* HfZrN2 [P-6m2], +1% uniaxial strain along [1-100]: LAK near-Fermi-level density of states (DOS, window half-width ≈ 0.2 eV) 0.253 states/eV per atom, strain energy 1.588 meV atom⁻¹, uniaxial stress σ (positive in tension) 4.394 GPa